DFT results

Within HISS, the (100) surface plane of LuB$_2$C in Pbam (slab thickness = 13.3 Å) (remark: doubtful: it includes the strain energy of another functional's geometry) is found to have an E$_{surf}$ of 2.93 J/m2.
PdNiF$_6$ in R-3 was studied in TASK, where its maximum atom-resolved spin moment equals 1.777 Bohr magnetons.
The (001) surface plane of Rh$_4$Ni in Immm (slab thickness = 6.6 Å) was studied in MS0 (remark: doubtful), where its net magnetization equals 0.68 Bohr magnetons per atom.
Within HSE06, a $\mathrm{V_{Au}}^{0}$ center (next to 5 Sb and 1 Sn) in Au$_3$SnSb$_2$ in I4/mmm (30 atoms/cell) is found to have a density of electronic states g(E) within roughly 0.4 eV on either side of the Fermi level of 0.343 states/eV per atom.